1. Y2CoPt3Si4 (P-4m2): DFT-PBEsol bulk modulus 166 GPa
2. triclinic MgGa$_{2}$SSe$_{3}$ (P1): PET-OMat-S+D3(BJ) (machine-learned potential) (remark: without LO-TO splitting) top optical phonon 341 cm⁻¹
3. rhombohedral ordered Cd$_{0.25}$Hg$_{0.75}$S (R3m), +2.4% [11$\bar{2}$0] uniaxial strain: GAM volume 28.0 Å³ per atom
4. cubic CuRh$_{2}$Te$_{4}$ (Fd$\bar{3}$m): MACE-MPA-0 (machine-learned potential) energy of formation -0.37 eV per atom
5. orthorhombic CH$_{4}$N$_{2}$Se (P2$_{1}$2$_{1}$2): HSE12s+SOC calculated band gap 3.72 eV
6. La3Cu (Cmcm): WC (remark: doubtful: it includes the strain energy of another functional's geometry) energy of formation -0.02 eV per atom
7. tetragonal Ir$_{2}$PtNi (I$\bar{4}$m2): MACE-MPA-0 (machine-learned potential) volume 13.9 Å³ per atom
8. trigonal InGa$_{2}$Al$_{3}$As$_{6}$ (P3m1), cell parameters taken from InGa$_{2}$Al$_{3}$P$_{6}$: rMGGAC calculated smallest direct gap 1.790 eV
9. orthorhombic CH$_{4}$N$_{2}$Te (Pnma): HSE06+BSE binding energy of the lowest direct exciton 1.177 eV, energy of the lowest bright exciton 2.582 eV
10. MnVSe3 (P21/m), +1.5% biaxial strain in the (001) plane: DFT-HSE06 density of states within about 0.2 eV of the Fermi level 0.111 states/eV per atom, largest spin moment on one atom 4.052 μB
11. cubic BaPO$_{3}$ (Fm$\bar{3}$m): DFT-r2SCAN volume 12.0 Å³ per atom
12. orthorhombic V$_{5}$Pb (Cmmm): DFT-HSE06 bulk modulus 179 GPa
13. hexagonal Co$_{4}$PdPt$_{3}$ (P$\bar{6}$m2): PBEsol+DMFT largest lasting moment of a d shell in the paramagnet 1.542 μB, largest instantaneous moment of a d shell 1.876 μB, mass enhancement of the quasiparticles 3.689
14. wolframite-type GaTaO$_{4}$ (P2/c): DFT-PBEsol volume 10.6 Å³ per atom
15. tetragonal La$_{2}$Ir$_{4}$GeSi$_{3}$ (P$\bar{4}$m2), biaxial ε$_{∥}$ = -3.6%, (001) plane: DFT (LDA) density of states within about 0.2 eV of the Fermi level 0.601 states/eV per atom
16. monoclinic CuBi$_{2}$O$_{6}$ (C2): MACE-MPA-0 (machine-learned potential) volume 13.6 Å³ per atom
17. IrCoRhAl4 (Amm2), -1% biaxial strain in the (001) plane: PET-OMat-S (machine-learned potential) energy relative to the unstrained cell 2.959 meV/atom, mean in-plane stress, positive in tension -3.350 GPa
18. Pb5CdSn2Te8 (Cm): DFT-r2SCAN density 7.480 g/cm³, mean distance to the nearest neighbour 3.171 Å, lattice constant a 29.84 Å, lattice constant b 4.553 Å, lattice constant c 7.899 Å, β of the conventional cell 95.23 °
19. trigonal Cd$_{2}$Be$_{4}$Se$_{3}$Te$_{3}$ (P3m1): PET-OMat-S (machine-learned potential) volume 23.9 Å³ per atom
20. triclinic Cd$_{2}$Hg$_{4}$Se$_{3}$S$_{3}$ (P1), biaxial ε$_{∥}$ = -1%, (010) plane: DFT-PBEsol energy relative to the unstrained cell 1.369 meV/atom, mean in-plane stress, positive in tension -0.765 GPa
21. rhombohedral PbIn$_{2}$SnO$_{6}$ (R$\bar{3}$), at 6 GPa: DFT-HSE06 volume 14.9 Å³ per atom
22. tetragonal FePt$_{3}$ (I4/mmm), biaxial ε$_{∥}$ = +0.75%, (001) plane: PET-OMat-S (machine-learned potential) energy relative to the unstrained cell 1.057 meV/atom, mean in-plane stress, positive in tension 1.526 GPa
23. rhombohedral B$_{5}$AlN$_{4}$Sb$_{2}$ (R3): DFT-r2SCAN density of states within about 0.4 eV of the Fermi level 0.048 states/eV per atom
24. rhombohedral TiAlCu$_{3}$ (R3m), ordering with R3m symmetry, 50% of pairs unlike: SevenNet-0 (machine-learned potential) (remark: doubtful: a label or description may not fit the structure that was computed) energy relative to the R3m order with 57% unlike pairs 15.35 meV/atom